Computed values

HfZr2MoB8 (Pmmm), neutral Mo-on-Zr antisite defect (Mo_Zr) (site 1 of 2), 24-atom cell by RPBE => density of states within about 0.4 eV of the Fermi energy 0.322 states/eV per atom
1T-TiS2 (P-3m1), neutral Ti interstitial, under +3% of biaxial strain in the (0001) plane, 27-atom cell by LDA => density of states within about 0.4 eV of the Fermi energy 0.487 states/eV per atom
1T-platinum ditelluride by rev-vdW-DF2 => density of states within about 0.4 eV of the Fermi energy 0.375 states/eV per atom
TiTaMo2 (Fm-3m), Mg-on-Ti substitution (Mg_Ti), 1 in 8 by PBEsol => density of states within about 0.4 eV of the Fermi energy 1.040 states/eV per atom
Ti3HfCN3 (R3m), neutral Hf vacancy defect (Vac_Hf), under +4.5% of biaxial strain in the (0001) plane, 32-atom cell by optB86b-vdW => density of states within about 0.4 eV of the Fermi energy 0.325 states/eV per atom
bcc molybdenum by PBEsol => density of states within about 0.4 eV of the Fermi energy 0.682 states/eV per atom
ordered Ba2MgInSi1.5Ge0.5 (Fmm2), neutral In vacancy defect (Vac_In), 24-atom cell by PBEsol => density of states within about 0.4 eV of the Fermi energy 0.509 states/eV per atom
MoReS4, sheet by r2SCAN => density of states within about 0.4 eV of the Fermi energy 0.391 states/eV per atom
tantalum(IV) sulfide, sheet by PBEsol (remark: doubtful) => density of states within about 0.4 eV of the Fermi energy 0.605 states/eV per atom
CSi5 (P-6m2), Sb-on-Si substitution (Sb_Si) (site 5 of 5), 1 in 30 by AM05 => density of states within about 0.4 eV of the Fermi energy 0.171 states/eV per atom
WMo2ReS8 (Pmm2), neutral S vacancy defect (Vac_S) (next to 1 Mo and 2 W), 24-atom cell by r2SCAN+D3(BJ) => density of states within about 0.4 eV of the Fermi energy 0.324 states/eV per atom
hcp Ag (P63/mmc), neutral C interstitial, 36-atom cell by r2SCAN => density of states within about 0.4 eV of the Fermi energy 0.260 states/eV per atom
La3Pd3As4 (I-43d) by r2SCAN+SOC => density of states within about 0.4 eV of the Fermi energy 0.752 states/eV per atom
B2 AlRu (Pm-3m) by r2SCAN => density of states within about 0.4 eV of the Fermi energy 0.697 states/eV per atom
Mo6SnS8 (R-3) by GFN1-xTB (tight binding) => density of states within about 0.4 eV of the Fermi energy 0.602 states/eV per atom
PtPdGeSi (Pmn2_1), neutral Pd vacancy defect (Vac_Pd), 32-atom cell by PBEsol => density of states within about 0.4 eV of the Fermi energy 0.278 states/eV per atom
aluminium (Fm-3m), neutral vacancy (Vac_Al), 36-atom cell by r2SCAN => density of states within about 0.4 eV of the Fermi energy 0.378 states/eV per atom
Fe6Co5Ni (Pmmm), Cu substituting for Fe (next to 6 Co and 2 Ni), 16.7% Cu by WC => density of states within about 0.4 eV of the Fermi energy 0.780 states/eV per atom, spin polarization near E_F -54.23 %, net spin magnetization integrated over the cell 22.44 Bohr magnetons, maximum spin magnetic moment on a single atom 2.733 Bohr magnetons
CsCl-type IrAl, Fe-on-Al substitution (Fe_Al), 1 in 16 by RPBE (remark: doubtful) => density of states within about 0.4 eV of the Fermi energy 0.282 states/eV per atom, spin polarization near E_F -24.98 %
Li15Si4 (I-43d), Ge-on-Si substitution (Ge_Si), 1 in 8 by WC (remark: doubtful) => density of states within about 0.4 eV of the Fermi energy 0.244 states/eV per atom
ordered W0.25Mo0.75N (P-6m2), neutral Mo vacancy defect (Vac_Mo) (site 1 of 2), 32-atom cell by PBEsol => density of states within about 0.4 eV of the Fermi energy 0.381 states/eV per atom
ordered Zr0.5Ti0.5Se2 (P2/m), neutral Se self-interstitial (Se_i), 24-atom cell by LDA => density of states within about 0.4 eV of the Fermi energy 0.391 states/eV per atom
InGaNAs (R3m) by PBEsol+SOC => density of states within about 0.4 eV of the Fermi energy 0.278 states/eV per atom
tetragonal pentamolybdenum trisilicide, In-on-Si substitution (In_Si) (next to 8 Mo and 2 Si), 16.7% In by LDA => density of states within about 0.4 eV of the Fermi energy 0.602 states/eV per atom